DFT results

With MS0, we obtain for a substitutional gallium impurity at the vanadium site in VSnS$_2$Se$_2$ (space group P$\bar{3}$m1, no. 164) (1 in 4) (remark: doubtful: it includes the strain energy of another functional's geometry) a substitution energy of 1.7 eV.

Calculations on a substitutional hafnium impurity at the niobium site in Ca$_2$LaNbO$_6$ (space group R3, no. 146) (1 in 4) with vdW-DF yield a net spin moment of the cell of 0.990 μB and a largest spin moment on one atom of 0.149 μB.

With HSE06 hybrid DFT, we obtain for Sn$_3$AsTe$_2$ (space group C2/m, no. 12) (remark: doubtful: it includes the strain energy of another functional's geometry) an energy of formation of -0.1 eV/atom.

Calculations on neutral iridium on the zinc site (next to 4 Ir and 8 Zn) in IrAu$_2$Zn$_5$ (space group C2/m, no. 12) (32-atom cell, from the pure elements) with r2SCAN meta-GGA yield a defect formation energy of -0.2 eV.

Calculations on a neutral vacancy on the silver sublattice in MgY$_2$Ag (space group Fm$\bar{3}$m, no. 225) (32-atom cell) with r2SCAN meta-GGA yield a density of states within about 0.4 eV of the Fermi level of 0.961 states/eV per atom.

With r2SCAN+rVV10, we obtain for the (010) surface plane of Fe$_2$GeO$_5$ (space group Cmcm, no. 63) (9.8 Å film) a work function of 6.5 eV.

Calculations on a neutral vacancy on the indium sublattice in Mg$_9$In$_4$ (space group I4/m, no. 87) (39-atom cell, Mg-rich) with HSE06 hybrid DFT (remark: doubtful: it includes the strain energy of another functional's geometry) yield a defect formation energy of 0.8 eV.

Calculations on the (100) surface plane of barium chromate (BaCrO$_4$) (space group I4$_1$/amd, no. 141) (11.7 Å film) with vdW-DF3-opt2 (remark: doubtful: it includes the strain energy of another functional's geometry) yield a surface energy of 0.3 J/m2.

With r2SCAN meta-GGA, we obtain for the (001) surface plane of RhPt$_8$Al$_2$ (space group C2/m, no. 12) (17.7 Å film) a calculated band gap of 0.0 eV.

With DFT (PBEsol), we obtain for Zn$_8$BS$_9$ (space group Cm, no. 8) (middle pair) an interaction energy of the pair (negative for attraction) of -0.287 eV.

Calculations on neutral aluminum on the titanium site (site 2 of 5) in Ti$_5$Cu$_3$Al$_2$ (space group P3m1, no. 156) (40-atom cell, from the pure elements) with r2SCAN+D3(BJ) (remark: doubtful: it includes the strain energy of another functional's geometry) yield a defect formation energy of -1.1 eV.

Calculations on the (110) surface of WPt4 (space group I4/m) (8.8 Å film) with DFT (PBEsol) yield a surface energy of 2.6 J/m2.

Calculations on ytterbium borate (YbBO$_3$) (space group R$\bar{3}$c, no. 167) with DSH (remark: 4f levels left out) yield a calculated widest gap near the Fermi level of 8.914 eV and a calculated gap between filled and empty levels of 8.914 eV.

Calculations on Nb$_5$Te (space group Cmmm, no. 65) with DFT (PBEsol) yield an energy of formation of -0.1 eV/atom.

With r2SCAN meta-GGA, we obtain for the (010) surface plane of Pd$_5$Au$_4$Ag$_2$ (space group P$\bar{1}$, no. 2) (9.6 Å film) a surface energy of 1.4 J/m2.

With SevenNet-0 (machine-learned potential), we obtain for Y$_2$ZnAl (space group Fm$\bar{3}$m, no. 225) a volume of 23 Å³/atom.